Calculated properties

Compound; Space group; Case; Functional; Remark; Hole effective mass (harmonic mean over directions) [m_0]
trigonal Al1 P2 Sc1; #156; -; PBE; -; 2.299
LaYAl2O6; R32; +3.6% uniaxial strain along [11-20]; LDA; doubtful: the cells may differ in a second way, such as a distortion that only some of them made, so their differences needn't come from the stated change; 1.052
A-type La2O3; -; under uniaxial strain of +1% in the [0001] direction; PBE; doubtful; 1.874
orthorhombic Cd1 Pb1 Se1 Te1; #25; -; GLLB-SC; -; 0.605